Simulation summary

Ti impurity at the hcp Ru (11-23)[1-100] symmetric tilt GB, replacing Ru, 1.21 solute atoms per nm² by LAK + Landauer transport (remark: the same calculation in r2SCAN missed its lab check on pure metals' clean boundaries; may not be converged) => increase in resistance-area product over the clean boundary 0.002 fΩ m², area-specific resistance 0.659 fΩ m², mean electron reflectivity 53.5 %, conductance per area from the Landauer formula 0.8126 ×10¹⁵ S/m²
Pca2₁ HfO2 with Sc on 6.25% and Ta on 6.25% of the cation sites, zero stress, single Hf28Sc2Ta2O64 SQS, single domain, axis 1 ∥ long axis, axis 3 ∥ P (fluorite reference) by LDA (remark: not checked against measurements) => C11 425 GPa, C22 415 GPa, C33 400 GPa, C23 139 GPa, C13 132 GPa, C12 169 GPa
a-InGaZnO (In:Ga:Zn = 3:1:1), hydroxyl's O at interstitial H (charge -1; with two electrons trapped on metals) by LAK ΔSCF on r2SCAN geometries (remark: a learned potential made the glass; without the cell's charged background, about 0.2 eV higher per unit of positive charge; most sites may ionize in a larger cell; most sites include a lasting rearrangement of the glass; most sites are probably less stable than at charge +1) => ΔEB(O 1s) relative to the O average in the defect-free film (mean of 15 sites) 1.32 eV, ΔBE(O 1s) relative to the O mean in the defect-free film (min of 15 sites) 0.58 eV, ΔBE(O 1s) relative to the O mean in the defect-free film (max of 15 sites) 1.85 eV, mean O 1s core-level binding-energy shift over the 5 sites bonded to 2 In (relative to the O mean in the defect-free film) 1.19 eV, O 1s XPS binding energy shift from the oxygen average of the defect-free film, mean of the 3 sites coordinated to 2 In and 1 Zn 1.04 eV
single Sb-for-Al substitution in the terminating Al plane of RuAl(100) by rev-vdW-DF2 => height of Sb relative to the top atomic plane of the clean surface 0.64 Å, Δr(Sb) relative to the lattice site 0.64 Å, d_min(Sb–Ru) 2.78 Å, d_min(Sb–Al) 3.10 Å, Bader charge on Sb 0.01 e, largest atomic displacement in the host lattice 0.06 Å
a-Si3N4 slab terminated by NH2 (4.3 nm⁻²) and NH (4.3 nm⁻²), reaction N-H* + Hf(OtBu)4 → N-Hf(OtBu)3* + tBuOH (Hf(OtBu)4 = tetrakis(tert-butoxo)hafnium) at a full inhibitor layer of acetylacetone (enol) (bound by Hacac + NH2* → C5H7O2* + NH3; 3.4 per nm²), less one molecule per cell,, cell footprint 1.16 nm², gas pressure set to 10 Pa by transition-state theory on r2SCAN+rVV10 (remark: not checked against measurements; a higher saddle may lie on the way; its edge-sharing tetrahedra may be unusually reactive; one patch of a glass that a learned potential made; the slab has a lower form; with estimated vibrations) => decadic logarithm of the reverse reaction rate constant, k in s⁻¹, at 250 °C 12.0, log10 of the reactive sticking probability at 250 °C -35.7
polar dissociation of an isolated BH(OH) molecule to B(OH)⁺ and H⁻ by electron impact by ωB97M-V//ωB97X-D3(BJ) (remark: not checked against measurements) => Eth (thermochemical, 0 K) 11.19 eV
BN [F-43m], C on B's site next to a vacancy of B, charge -2, atom: N with 1 C at 1.39 Å and 2 B at 1.51 Å, 1.4 Å from the defect by r²SCAN => net Bader charge on N in the ground state -1.74 e, Bader charge difference Δq of N (defective minus pristine crystal) 0.45 e
a-Al2O3/a-SiO2 interface with a nearby oxygen vacancy, interface 1, depth 1.7 Å into a-SiO2, 2 silicon neighbors by TASK (remark: one site in one model; shallow levels aren't counted) => stable charge state q at EF = EV (amorphous Al2O3) 2 e, equilibrium charge state at EF = EC in a-Al2O3 0.00 e
Mo (molybdenum) [Im-3m, #229], Ga substituting for Mo at the (112) coherent twin boundary by PBEsol on r2SCAN geometries (remark: not checked against measurements) => ΔE_seg (site adjacent to the fault plane, nearest position, negative = segregation favored) 0.006 eV, ΔE_seg (most favorable site near the fault, negative = segregation favored) -0.142 eV
β-gallium sesquioxide [C2/m, #12], C-on-O substitution, threefold-coordinated O site (two tetrahedral Ga neighbors), +4 charge state, C relaxed off-site, resembling an interstitial-vacancy pair, free-carrier scattering neglected, defect concentration 1×10²⁰ cm⁻³, directionally averaged by r2SCAN + T-matrix and Boltzmann transport (remark: this method missed its lab check on dopants that give free carriers; the defect's scattering is probably a little low; probably a little high, from the phonon mesh; rough, as a distortion around the defect is nearly unstable) => phonon thermal conductivity degradation (T = 300 K) 49 %, thermal resistivity increment ΔW (300 K) 51 m K/kW
surface-bound N(CH3)2 on the mixed Ru/Si-terminated (110) plane of RuSi with the CsCl crystal structure, 0.97 nm² surface supercell by optB88-vdW//rev-vdW-DF2 (remark: not checked against measurements; at best metastable in rev-vdW-DF2; a forced packing, past saturation) => ΔEf per adsorbate at θ = 8.2 nm⁻² (ref. CH4(g), NH3(g), H2(g)) 4.18 eV
SiC [F-43m], Ti on Si's site at the intrinsic stacking fault on (111), charge 0, relative to its site in the bulk by HSE06 on r2SCAN geometries (VASP) (remark: not checked against measurements) => segregation energy in a hexagonally stacked layer 0.3 Å from the fault centre towards the cation face -0.097 eV, site energy E_site in hexagonal (ABA) stacking at a distance of 2.2 Å from the central plane of the fault in the anion-face direction -0.013 eV, site energy at 2.8 Å from the fault center toward the cation face (cubic stacking) -0.093 eV